Computed values

* rhombohedral Sc4RhZn2Ga [R-3m, no. 166]: r²SCAN elastic constant (C11) 168 GPa, elastic constant (C12) 69.0 GPa, elastic constant (C13) 51.7 GPa, elastic constant (C33) 192 GPa, elastic constant (C44) 45.8 GPa, elastic constant (C14) -18.2 GPa
* MgTiO3 [P-1]: r²SCAN elastic constant (C45) 13.3 GPa, elastic constant (C46) -2.3 GPa, elastic constant (C56) -9.8 GPa